Simulation summary

Q: What does DFT (r2SCAN) give for La2Pd5Si2 [P4/mmm, no. 123]?
A: The CIE L* is 80, the redness (a*) is -3, the CIELAB b* is 11 and the C* value in CIELAB color space is 11.